At the r2SCAN+U level, monoclinic SnFeBi2O6 (space group P21/c, No. 14) (calculated at 300 K) shows a median phonon MFP for thermal transport of 11 nm, a median phonon group velocity (heat-carrying modes) of 2.1 km/s and a median τ_ph (heat carriers) of 4.7 ps.

According to r2SCAN meta-GGA, monoclinic GaZnAgS3 (space group Cm, No. 8) (calculated at 300 K) has a median phonon MFP for thermal transport of 94 nm, a median phonon group velocity (heat-carrying modes) of 2.2 km/s and a median τ_ph (heat carriers) of 39 ps.

At the r2SCAN+rVV10 level, Zn2SiTe4 (space group I-42m) (at 600 K) shows a median phonon MFP for thermal transport of 49 nm, a median phonon group velocity (heat-carrying modes) of 1.9 km/s and a median τ_ph (heat carriers) of 25 ps.

According to r2SCAN meta-GGA, tetragonal ScInP2O8 (space group I-4m2, No. 119) (calculated at 600 K) has a median phonon MFP for thermal transport of 13 nm, a median phonon group velocity (heat-carrying modes) of 3.8 km/s and a median τ_ph (heat carriers) of 3.0 ps.

At the r2SCAN meta-GGA level, ilmenite-type zinc tin trioxide (space group R-3, No. 148) (calculated at 600 K) shows a median phonon MFP for thermal transport of 18 nm, a median phonon group velocity (heat-carrying modes) of 3.2 km/s and a median τ_ph (heat carriers) of 4.6 ps.

According to r2SCAN meta-GGA, KAl(CO3)2 (space group R-3) (at 300 K) has a median phonon MFP for thermal transport of 16 nm, a median phonon group velocity (heat-carrying modes) of 3.3 km/s and a median τ_ph (heat carriers) of 4.8 ps.

According to r2SCAN meta-GGA, cubic Bi12GeO20 (space group I23, No. 197) (calculated at 300 K) has a median phonon MFP for thermal transport of 9.2 nm, a median phonon group velocity (heat-carrying modes) of 1.6 km/s and a median τ_ph (heat carriers) of 6.0 ps.

According to r2SCAN+rVV10, trigonal GaInSeS (space group P-3m1, No. 164) (calculated at 300 K) has a median phonon MFP for thermal transport of 77 nm, a median phonon group velocity (heat-carrying modes) of 1.9 km/s and a median τ_ph (heat carriers) of 36 ps.

According to r2SCAN meta-GGA, orthorhombic Nb2MgS4 (space group Pnnm, No. 58) (calculated at 300 K) has a median phonon MFP for thermal transport of 47 nm, a median phonon group velocity (heat-carrying modes) of 3.5 km/s and a median τ_ph (heat carriers) of 14 ps.

At the r2SCAN+rVV10 level, alpha-SnS (space group Pnma) (at 300 K) shows a median phonon MFP for thermal transport of 13 nm, a median phonon group velocity (heat-carrying modes) of 1.5 km/s and a median τ_ph (heat carriers) of 8.9 ps.

According to r2SCAN+rVV10, HfSe2 (space group R-3m) (at 600 K) has a median phonon MFP for thermal transport of 40 nm, a median phonon group velocity (heat-carrying modes) of 2.5 km/s and a median τ_ph (heat carriers) of 12 ps.

At the r2SCAN meta-GGA level, rhombohedral CaPdB2O6 (space group R-3, No. 148) (calculated at 300 K) shows a median phonon MFP for thermal transport of 53 nm, a median phonon group velocity (heat-carrying modes) of 3.7 km/s and a median τ_ph (heat carriers) of 12 ps.

According to r2SCAN+rVV10, trigonal ordered W0.5Mo0.5S2 (space group P-3m1, No. 164) (calculated at 300 K) has a median phonon MFP for thermal transport of 300 nm, a median phonon group velocity (heat-carrying modes) of 3.2 km/s and a median τ_ph (heat carriers) of 62 ps.

At the r2SCAN meta-GGA level, Ag2Cu2TiS4 (space group I-42m) (at 300 K) shows a median phonon MFP for thermal transport of 26 nm, a median phonon group velocity (heat-carrying modes) of 1.8 km/s and a median τ_ph (heat carriers) of 10 ps.

According to r2SCAN+U, monoclinic titanium(II) oxide (calculated at 300 K) has a median phonon MFP for thermal transport of 65 nm, a median phonon group velocity (heat-carrying modes) of 4.2 km/s and a median τ_ph (heat carriers) of 13 ps.

According to r2SCAN meta-GGA, tetragonal Ga2MgSiAs4 (space group I-42m, No. 121) (calculated at 300 K) has a median phonon MFP for thermal transport of 230 nm, a median phonon group velocity (heat-carrying modes) of 2.6 km/s and a median τ_ph (heat carriers) of 86 ps.